one F atom on free-standing monolayer h-BN with a four-atom hole (one N and its three neighbours), where it lands / rev-vdW-DF2 on r²SCAN+rVV10 geometries (remark: bonds of the sheet break open) / net magnetic moment 1 μB
substitutional Hf on an Zn site near the amorphous HfO$_2$/amorphous InGaZn$_4$O$_7$ interface, d = 0.2 Å from interface 1 into a-HfO$_2$, local coordination 4 × O / HSE06 (remark: one site in one model) / total spin magnetisation in charge state +2 0.00 μB / nearest-neighbour distance of the Hf atom (Hf–O), q = +2 2.010 Å / intrinsic atomic orbital (IAO) partial charge of Hf in charge state +2 1.44 e
near-interface hydrogen interstitial in a-HfO$_2$/ML-WSe$_2$, 5.3 Å from interface 1 in a-HfO$_2$, bonded to 1 O for q = +1 and to 3 Hf for q = -1 / HSE06+D3(BJ) (remark: one site in one model) / total spin magnetisation in charge state -1 0.00 μB / nearest-neighbour distance of the H atom (H–Hf), q = -1 1.965 Å / intrinsic atomic orbital (IAO) partial charge of H in charge state -1 -0.23 e
O vacancy with added 2 H near the interface of nitrided SiO2 on the polar faces of 4H-SiC, C-face (000-1) 4H-SiC/nitrided a-SiO$_2$ interface 2, 0.6 Å on the SiO$_2$ side / HSE06 (remark: one site in one model; its depth differs with its charge) / total spin magnetisation in charge state 0 0.00 μB
O-vacancy defect near the interface of an amorphous HfO$_2$ film on amorphous In$_2$O$_3$, site in the amorphous HfO$_2$ film, 2.0 Å off interface 1, bonds to 3 hafnium and 1 indium / HSE06 (remark: one site in one model) / total spin magnetisation in charge state +2 0.00 μB / shortest In–Hf separation across the vacancy, charge state +2 3.09 Å
a Ge vacancy near the interface of HfO2 on Ge(001), 0.5 Å into the Ge from interface 1, the upper (001) face of Ge against HfO2, at a site bonded to 2 Ge + 2 O / HSE06 (remark: one site in one model) / total spin magnetisation in charge state -3 1 μB / shortest O–Ge separation across the vacancy, charge state -3 1.85 Å / maximum Hirshfeld spin moment on a single atom (Ge), charge state -3 0.17 μB
interstitial Si near the interface of HfO2/SiO2 on Si(001), 1.3 Å into the amorphous HfO2 from interface 2, the first interface of SiO2 with HfO2, bonded to 1 Hf + 3 O at charge +2, bonded to 3 O + 1 Si at charge 0 / HSE06 (remark: one site in one model; its depth differs with its charge) / total spin magnetisation in charge state +2 0.00 μB / nearest-neighbour distance of the Si atom (Si–O), q = +2 1.618 Å / intrinsic atomic orbital (IAO) partial charge of Si in charge state +2 1.09 e
Si dangling bond (backed by two O and one Si) with added Br near the interface of SiO2 on Si0.75Ge0.25(110) strained to Si, within non-crystalline SiO$_2$, 1.4 Å from interface no. 1 / HSE06 (remark: one site in one model) / total spin magnetisation in charge state 0 0.00 μB / nearest-neighbour distance of the Br atom (Br–Si), q = 0 2.198 Å / intrinsic atomic orbital (IAO) partial charge of Br in charge state 0 -0.21 e
H-decorated V_O near the interface between Al$_2$O$_3$ and GaN(0001), a-Al$_2$O$_3$/GaN(0001) Ga-face, interface 1, 4.8 Å into the a-Al$_2$O$_3$ / HSE06 (remark: one site in one model) / total spin magnetisation in charge state 0 1 μB / nearest-neighbour distance of the H atom (H–Al), q = 0 1.655 Å / intrinsic atomic orbital (IAO) partial charge of H in charge state 0 -0.25 e / maximum Hirshfeld spin moment on a single atom (Al), charge state 0 0.36 μB
O vacancy near the interface of orthorhombic HfO$_2$(100) on amorphous Al$_2$O$_3$, distance into orthorhombic HfO$_2$ from interface 2: 4.6 Å, site with 3 Hf bonds / HSE06 (remark: one site in one model) / total spin magnetisation in charge state +2 0.00 μB / shortest Hf···Hf separation across the vacancy, charge state +2 3.82 Å
Ge dangling bond (backed by two Si and one Ge) with added OH near the interface of SiO2 on relaxed Si0.5Ge0.5(001), within Si$_{0.5}$Ge$_{0.5}$, 0.9 Å from interface no. 1 / HSE06 (remark: one site in one model; the passivant also bonds to other atoms; its rebonding leaves an atom further out short of a bond) / total spin magnetisation in charge state +1 1 μB / maximum Hirshfeld spin moment on a single atom (Ge), charge state +1 0.53 μB
one N atom on free-standing graphene with a 21.8° tilt boundary of pentagons and heptagons, where it lands / HSE06-D3(BJ) on r²SCAN+rVV10 geometries (remark: bonds of the sheet break open) / net magnetic moment 1 μB
N substituting for Si, plus added H, near the SiO$_2$/Si(001) interface in structural model 3, 7.3 Å from interface 1 on the Si side / HSE06 (remark: one site in one model) / total spin magnetisation in charge state +1 1 μB / maximum Hirshfeld spin moment on a single atom (Si), charge state +1 0.42 μB
O vacancy with 2 N in place of 2 O beside it near the interface of monoclinic HfO2(001) on amorphous SiO2, 0.7 Å from interface 1 in m-HfO$_2$ / HSE06 (remark: one site in one model; involves a charge at which two N have bonded as N2 or its anion; the defect moves or rebonds away from this site) / total spin magnetisation in charge state +4 0.00 μB
an O vacancy near the interface of amorphous Al2O3 on ZnO(11-20), 2.3 Å into the ZnO from interface 1, at a site bonded to 4 Zn / HSE06 (remark: one site in one model) / total spin magnetisation in charge state +2 0.00 μB / shortest Zn···Zn separation across the vacancy, charge state +2 3.72 Å